revPBE+D3(BJ) predicts that monoclinic SnSi₃O₈ (C2) (under biaxial strain of -2.4% in the (001) plane) has a harmonic average of the effective mass of holes over crystal directions of 3.279 m0.

DFT-PBE predicts that ZrO2 (P42/nmc) (+3% biaxial strain in the (001) plane, other dimensions held) has an average nearest-neighbor distance of 2.106 Å, a shortest bond length from Zr to its first coordination sphere of 2.106 Å and a largest Zr–ligand distance in the first coordination shell of 2.106 Å.

DFT (LDA) predicts that tetragonal SnZrPb₂O₆ (P4mm) has a CBM effective mass of 0.34 m0.

PET-OMat-S+D3(BJ) (machine-learned potential) predicts that Na2Bi2S3Se (Imm2) (+0.8% uniaxial strain along [001]) has a cell volume per atom of 23.7 Å^3/atom.